Calculated properties

When a surface O atom (bonded to H and Hf, and to W of the adsorbate; accepting an H bond from O, donating an H bond to O; 0.2 Å above the adsorbate-free surface's top heavy atom) beside reacted W(NtBu)2(NMe2)2 (turned into C12H31N4OW (with OH from the slab, on Hf and O)) on hydroxylated m-HfO₂(1̄11) with terminal and bridging OH coverages of 2.3 and 2.3 nm⁻² (coverage 0.57 per nm²) is calculated with HSE06 ΔSCF on r2SCAN+rVV10 geometries (remark: its lab check passed, but had no case like this; other products may be lower), the O 1s binding energy (referenced to the vacuum level of the adsorbate-free surface, calibrated to one measured line) is 535.89 eV and the ΔBE(O 1s) vs. the substrate peak is 0.70 eV.
When Re_4 on low-temperature (α) cristobalite SiO₂(101), 4.9 F·nm⁻² (unreacted with the surface) is calculated with r2SCAN+rVV10 (remark: this method missed its lab check; rests on an intact structure that is metastable against reacting with the surface), the relative energy of the upright or heaped isomer with respect to the flat-lying isomer is -0.09 eV.